Simulation summary

Within r2SCAN molecular dynamics, the recoil ejection of AlCl from the surface of clean Al(100) + 6.3 Cl/nm² (kick along the outward normal to the group fragment of 1 Al and 1 Cl as a whole with ligands that it shared with its neighbours, which has 7 Al-Al and 1 Cl-Al bonds to the surface and whose Al lies 5.03 Å below the highest atom, 1.27 nm² cell at 0 K, one trajectory after a recoil of 4.885 eV) is found to have a force pulling the fragment of 1 Al and 1 Cl back (at 141.13 fs) of 0.39 eV/Å, a force pulling the fragment of 1 Al and 1 Cl back (at 176.19 fs) of 0.28 eV/Å, a force pulling the fragment of 1 Al and 1 Cl back (at 213.66 fs) of 0.23 eV/Å, a force pulling the fragment of 1 Al and 1 Cl back (at 261.85 fs) of 0.12 eV/Å and a force pulling the fragment of 1 Al and 1 Cl back (at 312.49 fs) of 0.00 eV/Å.